{"compound": "MgSn3C4N8", "space_group": "R-3m", "system": "on the lattice of MgZn3C4N8", "method": "LAK", "D(E) averaged from about 0.4 eV below to about 0.4 eV above EF [states/eV per atom]": 0.054}
{"compound": "AgAuBiNi", "space_group": "No. 156", "method": "PET-OMat-S (machine-learned potential)", "volume [Å³ per atom]": 19.9}